Calculated properties

Compound; System; Functional; Remark; Transition-state energy for polarization switching, relative to the initial polar state [meV per formula unit]; Energy difference between the reversed and initial states at fixed dopant positions [meV per formula unit]; Spontaneous polarization Ps (half the switched charge along c) [μC/cm²]
polar orthorhombic (Pca21) ZrO2 with Ga on 6.25% of the cation sites and Nb on 6.25% of the cation sites; stress-free, one quasi-random Zr28Ga2Nb2O64 cell, uniform polarization reversal through the tetragonal structure; r2SCAN; not checked against measurements; 18.0; 3.1; 45.6
ZrO2 in the polar orthorhombic Pca2_1 structure with La replacing 6.25% and Ti replacing 3.12% of the cations, charge-balanced by vacancies on 1.56% of the O sites; zero stress, single Zr29La2TiO63 SQS cell, homogeneous polarization switching with polar and spacer layers interchanged; PBEsol; not checked against measurements; 22.9; 0.1; 47.6